formula  system  functional  remark  O 1s XPS binding energy shift (initial-state approximation) referenced to the mean of all O sites in the defect-free film [eV]  O 1s binding energy shift in the initial-state approximation, relative to the same atom without the defect [eV]
a-InGaZnO4 (cooling rate 270 K/ps)  O atom (bonded to 1 Ga and 3 Zn; to 1 Ga and 2 Zn without the defect; 3.68 Å from the defect) at an O vacancy holding two H (charge +2; as one H on metal and a hydroxyl; the missing O was bonded to 1 In, 1 Ga and 2 Zn; nearest metals Ga at 1.8 Å, Zn at 2.1 Å, In at 2.3 Å, Zn at 2.5 Å and Zn at 3.3 Å)  r2SCAN meta-GGA  not checked against measurements; a learned potential made the glass; without the cell's charged background, about 0.2 eV higher per unit of positive charge; with the core hole its sign may differ  0.19  0.44